Simulation summary

H_i defect in amorphous In-W oxide, cation ratio In:W = 14:1, Fermi level at the conduction band minimum, against ½H2
functional: HISS
remark: a learned potential made the glass; not checked against measurements; single trapped electrons weren't searched, and may be lower in hybrids
standard deviation over samples of the formation energy at the most stable site, charge +1: 0.20 eV
SD over samples of E_f at the most stable site (q = -1, hydride only at q = -1): 0.23 eV

oxygen vacancy (V_O) in amorphous indium zinc oxide with In:Zn = 1:3, Fermi level at the conduction band minimum, against ½O2
functional: HISS
remark: a learned potential made the glass; not checked against measurements
standard deviation over samples of the formation energy at the most stable site, charge +2: 0.37 eV